First-principles data

- Ta2W2CN3 (P3m1), P substituting for N (next to 6 W), 1 in 12: PBEsol substitution energy 1.57 eV
- Hg2SeTe (P3m1, No. 156), Al replacing Hg (next to 3 Se and 1 Te), sublattice concentration 1/18: PET-OMat-S (machine-learned potential) substitution energy -1.05 eV
- ZrTaN2 (P-6m2), V substituting for Zr, 1 in 9: PET-MAD-S 1.6 (machine-learned potential) substitution energy 1.70 eV
- TiMoS2Te2 (P-6m2), Sb substituting for Te, 1 in 8: PET-OMat-S (machine-learned potential) (remark: doubtful: it includes the strain energy of another functional's geometry) substitution energy 1.01 eV
- Cd4Se3S (P-43m, No. 215), Al replacing Cd, sublattice concentration 1/16: r²SCAN (remark: doubtful) substitution energy 0.15 eV
- In2GaAlO6 (P-6m2), Sn substituting for In, 1 in 6: r²SCAN (remark: doubtful: it includes the strain energy of another functional's geometry) substitution energy 1.44 eV
- YGe3 (C2/c, No. 15), Lu replacing Y, sublattice concentration 1/8: r²SCAN substitution energy 0.32 eV
- tantalum disulfide, Se replacing S in a sheet, sublattice concentration 1/24: PET-OMAD-S (machine-learned potential) substitution energy 0.42 eV
- cesium cadmium fluoride (R-3m, No. 166), Ca replacing Cs, biaxially strained by +3% in the ordered crystal's own (111) plane, 1 out of 8: AM05 (remark: doubtful) substitution energy -0.17 eV
- low cristobalite (silica), B replacing Si, sublattice concentration 1/8: MACE-MPA-0 (machine-learned potential) substitution energy 3.68 eV
- wurtzite cadmium sulfide (P6_3mc, No. 186), Cl replacing S, sublattice concentration 1/18: PET-OMat-S+D3(BJ) (machine-learned potential) substitution energy -0.10 eV
- MoWTe4 (P-6m2, No. 187), In replacing Mo, sublattice concentration 1/4: PBE (remark: doubtful: it includes the strain energy of another functional's geometry) substitution energy 2.30 eV
- Cd3HgS2Se2 (Pmm2), I substituting for Se (next to 2 Cd and 2 Hg), 1 in 8: LDA (remark: doubtful: it includes the strain energy of another functional's geometry) substitution energy 0.27 eV
- Co3RuGeSi3 (R3, No. 146), Pd replacing Ru, sublattice concentration 1/4: PBE substitution energy 0.38 eV
- GaIn3O6 (R3, No. 146), Sn replacing In (site 3 of 3), sublattice concentration 1/12: PBE substitution energy 0.38 eV
- WGeSi (I4mm, No. 107), As replacing Si, sublattice concentration 1/9: PBE (remark: doubtful: it includes the strain energy of another functional's geometry) substitution energy 0.91 eV